Simulation summary

VCrRuSi (F$\bar{4}$3m, #216) by r²SCAN => mean atomic volume 12 Å^3/atom
K$_{3}$Ti$_{8}$O$_{17}$ (Cm, #8) by r2SCAN+U => mean atomic volume 13 Å^3/atom